ZrN-gated HfO2/SiO2 bilayer (2.3 nm/0.7 nm) containing 2 cap-plane Al and 4 second-plane O atoms plus 3 oxygen-plane and 4 contact-plane vacancies by our DFT code (LDA) → gate threshold voltage -0.503 V, log₁₀ of the leakage current density through the gate stack -2.25 A/cm², effective work function 3.71 eV, W_sep 6.28 J/m²
TaC/HfO2/SiO2 (t_HfO2 = 2.5 nm, t_SiO2 = 0.5 nm, O plane with 3 N, contact plane with 4 V) by drift-diffusion with the PBEsol/HSE06 barrier → gate threshold voltage 0.161 V
TiC/HfO2/SiO2 (t_HfO2 = 1.8 nm, t_SiO2 = 0.77 nm, O plane with 1 N, contact plane with 4 Hf) by our DFT code (PBE) → gate threshold voltage -0.392 V, channel sheet carrier density 16.9 10¹²/cm², effective work function 3.82 eV, W_sep 4.91 J/m²
HfN gate on 2.1 nm HfO2 with a 0.5 nm SiO2 interfacial layer (2 C + 1 N in the O plane, 3 C + 1 vacant in the 2nd plane) by drift-diffusion with the PBEsol/HSE06 barrier → gate threshold voltage -0.116 V, channel sheet carrier density 14.9 10¹²/cm²
MoC on 2.1 nm HfO2 and 0.7 nm SiO2, oxygen plane with 3 vacant, contact plane with 4 vacant, second plane with 3 N by VASP (PBE) → gate threshold voltage -0.228 V, log₁₀ of the leakage current density through the gate stack -2.84 A/cm², channel sheet carrier density 14.3 10¹²/cm², effective work function 3.98 eV
TiN on 1.9 nm HfO2 and 0.7 nm SiO2, oxygen plane with 3 N, contact plane with 1 Al and 3 Ga by our DFT code (LDA) → gate threshold voltage 0.404 V, log₁₀ of the leakage current density through the gate stack -4.87 A/cm², effective work function 4.61 eV, W_sep 6.06 J/m²